optPBE-vdW predicts that I substituting for Se in HfTaS2Se2 (P-3m1) (1 in 8) has an average DOS within approximately ±0.4 eV of the Fermi level of 0.331 states/eV per atom.
DFT-r2SCAN predicts that a Zn substitutional on Ge (Zn_{Ge}) in ScFeGe (I4/mmm) (1-in-10 replacement) (remark: doubtful: it relaxed to a cell whose proportions differ from the given one's by over 8%) has an average DOS within approximately ±0.4 eV of the Fermi level of 0.765 states/eV per atom, a spin polarization near the Fermi level of -23.76 %, a total spin magnetic moment of the cell of 24.4 Bohr magnetons and a maximum local spin moment of 2.820 Bohr magnetons.
DFT-r2SCAN gives Pb8Bi4I3Br (R-3m) an average DOS within approximately ±0.4 eV of the Fermi level of 0.059 states/eV per atom and an enthalpy of mixing ΔH_mix from the R-3m end members Pb2BiI and Pb2BiBr of 3.490 meV/atom.
BEEF-vdW gives neutral Te on the As site (Te_{As}) in Sc3As2Te (I4/mmm) (30 atoms/cell) an average DOS within approximately ±0.4 eV of the Fermi level of 0.416 states/eV per atom.
vdW-DF3-opt2 predicts that a neutral O interstitial in Pd8Ga2Ge (Immm) (33-atom cell) has an average DOS within approximately ±0.4 eV of the Fermi level of 0.419 states/eV per atom.
DFT-r2SCAN predicts that Ru substituting for Ir in LaIrO4 (P21/c) (1 in 4) (remark: doubtful: the cells may be in different spin or electronic states, so their differences needn't come from the stated change) has an average DOS within approximately ±0.4 eV of the Fermi level of 0.304 states/eV per atom.
DFT-PBEsol predicts that a Sn substitutional on Sb (Sn_{Sb}) in NiAs-type cobalt monoantimonide (1-in-16 replacement) has an average DOS within approximately ±0.4 eV of the Fermi level of 0.723 states/eV per atom.
vdW-DF-cx gives LaIrRhSnP (P4/nmm) an average DOS within approximately ±0.4 eV of the Fermi level of 0.486 states/eV per atom.
DFT-r2SCAN predicts that a neutral Ta vacancy (site 1 of 3) in Ta6CrAlC4 (P-6m2) (48-atom cell) has an average DOS within approximately ±0.4 eV of the Fermi level of 0.328 states/eV per atom.
BLYP gives Ni5Sn (R32) an average DOS within approximately ±0.4 eV of the Fermi level of 1.487 states/eV per atom, a spin polarization near the Fermi level of -10.21 % and a maximum local spin moment of 0.147 Bohr magnetons.
DFT-r2SCAN predicts that ScCr2W3 (Cm) has an average DOS within approximately ±0.4 eV of the Fermi level of 0.746 states/eV per atom and an enthalpy of mixing ΔH_mix from the C2/m end members ScCr5 and ScW5 of -5.478 meV/atom.
r²SCAN+rVV10 gives a K substitutional on Hf (K_{Hf}) in CdI2-type hafnium ditelluride (1-in-9 replacement) an average DOS within approximately ±0.4 eV of the Fermi level of 0.343 states/eV per atom.